Computed values

crystal & space group & system & theory & lowest optical phonon at the zone centre (negative if imaginary) [cm⁻¹] \\
\hline
wurtzite zinc telluride & P6_3mc & (0001) plane strained biaxially by +2.4%, remaining dimensions unchanged & PBE & 35.34 \\
Co2AgCu & P-6m2 & - & EAM (force field) & 67.27 \\
rhombohedral elemental antimony & - & P = 2 GPa & PBE & 92.91 \\
HfNbO4 & Pc & - & MACE-MPA-0 (machine-learned potential) & 88.17 \\
LaYSc2O6 & P-3m1 & - & MACE-MPA-0 (machine-learned potential) & 81.02 \\
CdPbAs2 & P-4m2 & at 2 GPa & PBE & 28.77 \\
NaSb & P4/mmm & lattice fixed to that of NaBi & PET-MAD-S 1.6 (machine-learned potential) & 105.9 \\
rock-salt lead monoselenide & - & -0.8% biaxial strain parallel to (001) & r2SCAN & 29.86 \\